Compound & Space group & Case & Method & Result \\
\hline
rhombohedral NaGeCl$_{3}$ & #161 & - & LDA & CBM effective mass 1.06 m_e \\
tetragonal AlNi$_{5}$As & #123 & - & r2SCAN & density of states N(E) averaged over approximately E$_{F}$ ± 0.2 eV 0.190 states/eV per atom \\
Nb11Os & Immm & at 3 GPa & r2SCAN & density of states N(E) averaged over approximately E$_{F}$ ± 0.4 eV 1.056 states/eV per atom \\
RbCsTe & P4/nmm & - & SevenNet-0 (machine-learned potential) & c$_{44}$ 4.71 GPa; VRH Poisson's ratio 0.238; v$_{L}$ (polycrystal) 1.745 km/s; isotropic aggregate V$_{S}$ 1.023 km/s; Θ$_{D}$ (elastic) 89.38 K \\
hexagonal NbTiC$_{2}$ & #187 & - & LDA & density of states N(E) averaged over approximately E$_{F}$ ± 0.2 eV 0.289 states/eV per atom; average Fermi velocity 5.846 10⁵ m/s \\
cubic AuSr$_{2}$Sb & #225 & - & PBEsol & wavenumber of the lowest-lying optical phonon at the Brillouin zone centre (negative if imaginary) 44.44 cm-1; direction-averaged lattice contribution to the thermal conductivity at room temperature 0.806 W m-1 K-1; isotropic average of the lattice thermal conductivity tensor at room temperature in the absence of isotopic disorder 0.807 W m-1 K-1 \\
tetragonal CsRb$_2$KS$_2$ & P$\bar{4}$m2 & +3.6% uniaxial strain along [100], other dimensions held & PBEsol+D3(BJ) & computed E$_{g}$ (direct) 2.202 eV \\
orthorhombic Al$_{4}$PAs$_{3}$ & #25 & - & GFN1-xTB (tight binding) & Θ$_{D}$ (elastic) 353.0 K \\